First-principles data

Formula & Space group & Method & CBM effective mass [mₑ] \\
\hline
PbSnBa$_{2}$O$_{6}$ & C2/m & HSE06 & 0.24 \\
Al$_{2}$GaB$_{2}$P$_{5}$ & R3m & LDA & 0.39 \\
Zn$_{3}$CdSTe$_{3}$ & R3m & HSE06 & 0.13 \\
ZnMg$_{3}$Na$_{2}$K$_{2}$P$_{4}$ & Fmm2 & r²SCAN & 0.22 \\
SrBa$_{5}$B$_{2}$P$_{2}$O$_{6}$ & P-6m2 & r²SCAN+D3(BJ) & 0.93 \\
ZrBa$_{6}$Se$_{5}$O$_{3}$ & Fmm2 & r²SCAN & 0.50 \\
SnLi$_{2}$MgSSe$_{3}$ & Cm & HSE06 & 0.28 \\
ZnCaSi$_{2}$N$_{4}$ & I-4 & PBEsol+U & 0.35 \\
AgCuS$_{2}$C$_{2}$O$_{6}$F$_{6}$ & R3 & optPBE-vdW & 1.08 \\
Mg$_{2}$CaSe$_{3}$ & P-3m1 & AK13 & 0.58 \\
CdMg$_{2}$TeO$_{6}$ & R3 & PBEsol & 0.32 \\
TaKP$_{2}$ & I-42d & PBEsol & 0.68 \\
Zn$_{3}$CdBe$_{2}$Se$_{6}$ & P3m1 & TASK & 0.20 \\
AuScS$_{2}$ & P3m1 & r²SCAN & 0.84 \\
Cs2SiClBr5 & I4mm & PBEsol & 0.47 \\
GaInCu$_{2}$S$_{4}$ & I-42m & r²SCAN & 0.13 \\